Calculations on Sc2Rh2Ga3Al [Cm] with r2SCAN meta-GGA yield a CIE L* of 76, an a* value of 5, a CIELAB b* (+ yellow, − blue) of 3 and a colour coordinate C* (CIELAB) of 6.
With r2SCAN meta-GGA, we obtain for Pd2 Pt1 Rh1 [P4/mmm] a magnetic moment at the Rh site of 1.09 μ_B, a magnetic moment at the Pd site of 0.48 μ_B and a magnetic moment at the Pt site of 0.49 μ_B.